P63/mmc GaS(0001) on top of F-43m GaSb(110); r2SCAN+rVV10; work of separation: 0.184 J/m²; shortest distance across: 3.61 Å; interface dipole: -0.0179 eV
Pm-3m TiRu(100) on Pm-3m BaSnO3(100), fit 2; r2SCAN+rVV10 with HSE06 band edges (remark: this method failed a lab check: a barrier's change between two metals on one substrate); electron barrier: -0.939 eV; hole barrier: 3.52 eV
a-BeSiO3 deposited on GaN; r2SCAN with hybrid band edges (remark: a learned potential made the glass; this method failed a lab check: barrier for electrons); electron barrier: 4.30 eV
Im-3m Cs(111) contact on P63/mmc MoS2(0001); r2SCAN+rVV10 with HSE06 band edges (remark: this method failed a lab check: a barrier's change between two metals on one substrate); electron barrier: 0.364 eV; hole barrier: 1.08 eV
BaAcFe2O5 (P4/mmm); r²SCAN; volume: 13.9 Å³ per atom
monolayer SiH stacked on monolayer ZrSe2; r2SCAN+rVV10; binding energy: 8.69 meV/Å²; spacing: 2.72 Å; interface dipole: -0.0409 eV
P-6m2 GaSe(0001)/P63/mmc MoS2(0001); r2SCAN+rVV10 with HSE06 band edges; valence offset (film less substrate): 0.287 eV; conduction offset (film less substrate): 0.622 eV
TiTa2V2C3 (R-3m, rhombohedral); r²SCAN; bulk modulus: 251 GPa